r²SCAN gives Fe₃Pd₈ (C2/m, #12) a density of 10.73 g/cm³, an energy above competing phases of 7 meV/atom, a cohesive energy of 4.41 eV/atom and a states at Fermi level of 0.49 per eV per atom.
r2SCAN+rVV10 gives KNa₂ErI₆ (C2, #5) a formation energy of -1.54 eV/atom.